## hexagonal NaNbS2 in P63/mmc, biaxial ε∥ = +3%, (10-10) plane
PBE results
remark: without LO-TO splitting
highest zone-center phonon: 390 cm⁻¹

## tetragonal BaCrSb2 in I4/mmm
PET-OMat-S (machine-learned potential) results
remark: not the ground state; without LO-TO splitting
highest zone-center phonon: 201 cm⁻¹

## tetragonal rutile SnO2, biaxial ε∥ = +1%, (001) plane
PBE results
remark: without LO-TO splitting
highest zone-center phonon: 666 cm⁻¹
measured: unstrained SnO2 (rutile, P42/mnm): highest zone-centre phonon = 782 cm⁻¹ (single crystal, B2g)

## cubic ordered Sn0.5Ge0.5 in F-43m, at 1 gigapascals
LDA results
remark: without LO-TO splitting
highest zone-center phonon: 244 cm⁻¹

## tetragonal ordered Fe3Sn0.5Ge0.5C in P4/mmm
PET-OMat-S (machine-learned potential) results
remark: without LO-TO splitting
highest zone-center phonon: 756 cm⁻¹

## Fe3Ni5Zn2 in P4/mmm
MACE-MPA-0 (machine-learned potential) results
remark: without LO-TO splitting
highest zone-center phonon: 236 cm⁻¹

## tetragonal Na2SnPbI6 in P4/mmm, at 1.5 gigapascals
PET-OMAD-S (machine-learned potential) results
remark: without LO-TO splitting
highest zone-center phonon: 143 cm⁻¹

## trigonal LaBiIn2O6 in P-3m1
MACE-MPA-0 (machine-learned potential) results
remark: without LO-TO splitting
highest zone-center phonon: 580 cm⁻¹